First-principles data

r²SCAN with spin-orbit coupling predicts that Sr2SiO6C in P21, monoclinic has a spin splitting at the valence edge in r2SCAN of 1 meV, a spin splitting at the conduction edge in r2SCAN of 0.000 meV, a Rashba coefficient of the conduction edge in r2SCAN of 0.00 eV Å and a valley splitting of the valence edge in r2SCAN of 0.000 meV.

r²SCAN with spin-orbit coupling predicts that MoTa2SnS6 in P6322, hexagonal has a spin splitting at the valence edge in r2SCAN of 0.000 meV, a Rashba coefficient of the valence edge in r2SCAN of 0.05 eV Å, a share of the valence edge's spins on one axis in r2SCAN of 49 %, an overall share of the valence edge's spins on one axis in r2SCAN of 49 % and a spin splitting at the conduction edge in r2SCAN of 27 meV.

r²SCAN with spin-orbit coupling gives PtRb2As2 in Cmcm, orthorhombic a spin splitting at the valence edge in r2SCAN of 0.000 meV, a Rashba coefficient of the valence edge in r2SCAN of 0.00 eV Å, a spin splitting at the conduction edge in r2SCAN of 0.000 meV, a Rashba coefficient of the conduction edge in r2SCAN of 0.00 eV Å and a valley splitting of the valence edge in r2SCAN of 0.000 meV.

r²SCAN with spin-orbit coupling gives BiSn3Cs3 in R3c, rhombohedral a spin splitting at the valence edge in r2SCAN of 0.000 meV, a Rashba coefficient of the valence edge in r2SCAN of 0.13 eV Å, a spin splitting at the conduction edge in r2SCAN of 12 meV, a Rashba coefficient of the conduction edge in r2SCAN of 0.09 eV Å and a valley splitting of the valence edge in r2SCAN of 0.000 meV.

r²SCAN with spin-orbit coupling predicts that CdCaCs4Se4 in I222, orthorhombic has a spin splitting at the valence edge in r2SCAN of 0.000 meV, a Rashba coefficient of the valence edge in r2SCAN of 0.03 eV Å, a spin splitting at the conduction edge in r2SCAN of 0.000 meV, a Rashba coefficient of the conduction edge in r2SCAN of 0.01 eV Å and a valley splitting of the valence edge in r2SCAN of 0.000 meV.

r²SCAN with spin-orbit coupling gives AgFr2AsBr6 in P4mm, tetragonal a spin splitting at the valence edge in r2SCAN of 0.000 meV, a Rashba coefficient of the valence edge in r2SCAN of 0.08 eV Å, a share of the valence edge's spins on one axis in r2SCAN of 50 %, an overall share of the valence edge's spins on one axis in r2SCAN of 50 % and a spin splitting at the conduction edge in r2SCAN of 1 meV.

r²SCAN with spin-orbit coupling gives Tl2PtCl4 in P4/mmm a spin splitting at the valence edge in r2SCAN of 0.000 meV, a Rashba coefficient of the valence edge in r2SCAN of 0.00 eV Å, a spin splitting at the conduction edge in r2SCAN of 0.000 meV, a Rashba coefficient of the conduction edge in r2SCAN of 0.00 eV Å and a valley splitting of the valence edge in r2SCAN of 0.000 meV.

r²SCAN with spin-orbit coupling predicts that Li2MgSiSe4 in I-4 has a spin splitting at the valence edge in r2SCAN of 3 meV, a Rashba coefficient of the valence edge in r2SCAN of 0.11 eV Å, a share of the valence edge's spins on one axis in r2SCAN of 76 %, a spin splitting at the conduction edge in r2SCAN of 1 meV and a Rashba coefficient of the conduction edge in r2SCAN of 0.06 eV Å.